Within r2SCAN, Mn solute at the Σ9(221)[1-10] STGB in fcc Rh (substitutional at a Rh site 0.6 Å from the GB plane, one solute per 0.87 nm²) (remark: this method missed its lab check) is found to have a ΔE_seg (bulk Rh substitutional reference, negative = exothermic segregation) of 0.08 eV.